crystal  symmetry  method  result
monoclinic Mn4(SeO3)3(TeO3)  Pm  r2SCAN+U  crystallographic density Dx 5.10 g/cm^3; signed distance to the hull of all other phases (positive above) 25 meV atom⁻¹
tetragonal Pd12Ag6Hg14Cd15S10  P-4m2  r2SCAN+rVV10  crystallographic density Dx 9.64 g/cm^3; signed distance to the hull of all other phases (positive above) 52 meV atom⁻¹; atomization energy per atom 2.72 eV per atom; density of states at the Fermi energy 0.18 per eV per atom
rhombohedral ZnNiO2  R-3m  r2SCAN+U  crystallographic density Dx 6.86 g/cm^3
monoclinic MoMnAl2Ge2  C2  r2SCAN meta-GGA  crystallographic density Dx 6.65 g/cm^3; signed distance to the hull of all other phases (positive above) 72 meV atom⁻¹; atomization energy per atom 4.14 eV per atom; density of states at the Fermi energy 0.17 per eV per atom
triclinic CaCuMgVSe4  P1  r2SCAN meta-GGA  crystallographic density Dx 4.58 g/cm^3; signed distance to the hull of all other phases (positive above) 77 meV atom⁻¹; atomization energy per atom 4.05 eV per atom; density of states at the Fermi energy 0.16 per eV per atom
orthorhombic Cu2OF2  Fddd  r2SCAN+rVV10  crystallographic density Dx 4.29 g/cm^3; signed distance to the hull of all other phases (positive above) 98 meV atom⁻¹; atomization energy per atom 3.92 eV per atom
CuF  Cmcm  r2SCAN+U  crystallographic density Dx 5.64 g/cm^3
triclinic Y4O5  P-1  r2SCAN meta-GGA  crystallographic density Dx 4.80 g/cm^3; signed distance to the hull of all other phases (positive above) 67 meV atom⁻¹; atomization energy per atom 6.93 eV per atom